Computed values

Sc2PSe (No. 123) was studied in HSE06 hybrid DFT, where its energy of formation equals -1.8 eV per atom.
Within SG4, BaLa2ZnSe5 (I4/mcm) is found to have an energy of formation of -1.7 eV per atom.
Within DFT (PBEsol), Zn2Pd3Mo (No. 123) (remark: without LO-TO splitting) is found to have a top optical phonon of 221 cm⁻¹.
Pb3Sn3S2Se4 (P-3m1) (+2.25% uniaxial strain along [1-100]) was studied in DFT (PBEsol) (remark: without LO-TO splitting), where its top optical phonon equals 223 cm⁻¹.
Pt8Co (No. 139) (+1.5% biaxial (001) strain at constant perpendicular cell length) was studied in r2SCAN meta-GGA (remark: without LO-TO splitting), where its top optical phonon equals 173 cm⁻¹.
hcp Sn was studied in BEEF-vdW (remark: doubtful), where its mean Fermi velocity equals 11.82 10⁵ m/s.
ZrTiO2 (P321) was studied in DFT-LDA (remark: doubtful: it includes the strain energy of another functional's geometry), where its energy of formation equals -3.1 eV per atom.
Ba2NCl (No. 166) was studied in DFT (PBEsol), where its bulk modulus equals 46 GPa.
In4NAs3 (No. 156) (at p = 1.5 GPa) was studied in r²SCAN+SOC, where its density of states within about 0.2 eV of the Fermi level equals 0.066 states/eV per atom.
GaMo2C MAX phase (No. 194) was studied in DFT-LDA (remark: doubtful: it includes the strain energy of another functional's geometry), where its energy relative to the R3m structure equals -2.08 meV/atom.
Zr3Mg (No. 139) was studied in BEEF-vdW (remark: doubtful), where its mean Fermi velocity equals 2.430 10⁵ m/s.
VTaSr3O8 (No. 160) (lattice parameters set to Sr3VAsO8 values) was studied in DFT (PBEsol) (remark: without LO-TO splitting), where its top optical phonon equals 949 cm⁻¹.
Within PET-MAD-S 1.6 (machine-learned potential), MgGeAs2 (No. 33) is found to have a shear modulus (Hill average) of 26.61 GPa, a Young's modulus (Hill average) of 69.07 GPa, a Poisson's ratio (Hill average) of 0.297, a longitudinal speed of sound in a polycrystal of 4.736 km/s, a transverse speed of sound in a polycrystal of 2.543 km/s and an elastic Debye temperature of 289.5 K.
PdSe2Br6 (No. 2) (at p = 4 GPa) was studied in DD-r²SCANH, where its calculated smallest direct gap equals 1.954 eV.
Hf3CO2 (No. 71) (-1% biaxial strain parallel to (001)) was studied in DFT (PBEsol), where its volume equals 12 Å³ per atom.
Rb2SF4Br2 (No. 139) was studied in DFT (PBEsol) (remark: without LO-TO splitting), where its top optical phonon equals 482 cm⁻¹.